With DFT (PBEsol), we obtain for Cd6S2Se3Te in P31m (+2.4% uniaxial strain along [0001], other dimensions held) an energy relative to the unstrained structure of 3.615 meV/atom and a tension-positive uniaxial stress of 1.977 GPa. With CHGNet 0.3.0 (machine-learned potential), we obtain for Ba2MnVO6 in Pmm2 (-1.5% biaxial strain in the (001) plane) an energy relative to the unstrained structure of 2.933 meV/atom and a mean biaxial stress (tension positive) of -2.311 GPa.